bare, unpassivated (-111) surface of the monoclinic polymorph of ZrO₂, I atom (bonded to Hf, and to 2 Zr of the surface) of intact adsorbed HfI4, coverage 0.75 per nm² | r²SCAN ΔSCF on r²SCAN+rVV10 geometries (remark: its lab check passed, but had no case like this) | I 3d5/2 core ionization energy (relative to the vacuum level of the surface with no adsorbate, calibrated using one experimental peak) 624.45 eV
pristine tungsten (110) substrate, I atom (bonded to 3 W of the surface) of reacted HI (split into I (on W) and H (on W)), coverage 0.88 per nm² | PBEsol ΔSCF on r²SCAN+rVV10 geometries (remark: its lab check passed, but had no case like this; other products may be lower) | I 3d5/2 BE (vs. EF, one-point calibration to experiment) 620.32 eV
bare, unpassivated (-111) surface of the monoclinic polymorph of HfO₂, I atom (bonded to Hf) of intact adsorbed HfI4, coverage 0.76 per nm² | HSE06 ΔSCF on r²SCAN+rVV10 geometries (remark: its lab check passed, but had no case like this) | I 3d5/2 core ionization energy (relative to the vacuum level of the surface with no adsorbate, calibrated using one experimental peak) 624.13 eV